Calculated properties

A C atom (in a molecule with no bond to the surface; bonded to 2 C and Si) of intact adsorbed SiPh(OMe)3 on α-cristobalite SiO2(101) with 4.9 single silanols per nm² (coverage 0.61 per nm²) was studied in PBEsol ΔSCF on r2SCAN+rVV10 geometries (remark: its lab check passed, but had no case like this), where its C 1s binding energy (referenced to the vacuum level of the adsorbate-free surface, calibrated to one measured line) equals 290.52 eV.